The recoil ejection of Cl from the surface of non-crystalline InGaZnO4 with OH, rearranged, then with added HCl at an areal density of 1.7 nm⁻² (single trajectory, topmost Cl bonded to 1 surface Ga atom and given 5.369 eV of kinetic energy along the outward normal, 1.16 nm² supercell, T = 0 K) was studied in r²SCAN molecular dynamics (remark: a learned potential made the glass), where its rise of the Cl (at 10.3 fs) equals 0.54 Å, its rise of the Cl (at 20.8 fs) equals 1.03 Å, its rise of the Cl (at 32.8 fs) equals 1.51 Å, its rise of the Cl (at 47.8 fs) equals 2.01 Å, its rise of the Cl (at 65.8 fs) equals 2.50 Å and its rise of the Cl (at 86.8 fs) equals 3.00 Å.